DFT results

When Mg4S2SeTe [P3m1] is calculated with GGA-PBEsol, the mean electron effective mass is 0.23 m_e. When Ga$_2$InN$_3$ [P3m1] (+2.4% strain along the [1-100] axis, no transverse cell relaxation) is calculated with HSE06@PBE, the calculated band gap is 1.39 eV. We ran GGA-PBEsol on AlGaO$_6$Ti$_2$ [R3] (biaxially strained by +3% in the (0001) plane) and found that its lattice constant a is 5.175 Å, its lattice constant c is 13.15 Å, its density is 4.712 g/cm³, its mean distance to the nearest neighbour is 1.937 Å, its shortest distance from O to its first shell of neighbours is 1.895 Å and its longest distance from O to its first shell of neighbours is 2.252 Å. We ran SevenNet-0 (machine-learned potential) on MnCu2 [Pnma] (+1.5% uniaxial strain along [100]) (remark: doubtful: it relaxed to a cell whose proportions differ from the given one's by over 8%) and found that its energy relative to the unstrained cell is 0.742 meV/atom and its uniaxial stress, positive in tension is 1.228 GPa. We ran PBE+D3 on SrTl [Pm-3m] and found that its elastic constant C44 is 21.53 GPa, its Poisson's ratio (Hill average) is 0.243, its longitudinal speed of sound in a polycrystal is 2.442 km/s, its transverse speed of sound in a polycrystal is 1.423 km/s and its elastic Debye temperature is 145.0 K. When GaAlN2 [P3m1] is calculated with AM05, the formation energy is -1.10 eV/atom. We ran PET-OMat-S (machine-learned potential) on Co3NiCu3Ag [P-6m2] and found that its bulk modulus is 153 GPa. We ran GGA-PBEsol on TiCrAlC [P3m1] (-1.5% uniaxial strain along [0001]) and found that its mean transverse strain is 0.364 %. We ran GGA-PBE on alpha-Sn [Fd-3m] and found that its density is 5.356 g/cm³, its mean distance to the nearest neighbour is 2.881 Å, its lattice constant a is 6.653 Å and its mean distance from the Sn site to its 4 nearest neighbours is 2.881 Å. Experimentally, Sn (Fd-3m) has a density of 5.75 g/cm³ (grey tin, 293 K) and a = 6.489 Å (α, diamond, below 13 C). We ran PET-MAD-S 1.6 (machine-learned potential) on wurtzite GaN (biaxially strained by +3% in the (11-20) plane) and found that its lowest optical phonon at the zone centre (negative if imaginary) is 139.5 cm⁻¹. We ran PBEsol+D3 on AlAuSe$_2$ [P6$_3$/mmc] and found that its volume is 22.1 Å³/atom. We ran GGA-PBEsol on LaNaO$_6$Sn$_2$ [P4/mmm] and found that its mean electron effective mass is 0.22 m_e.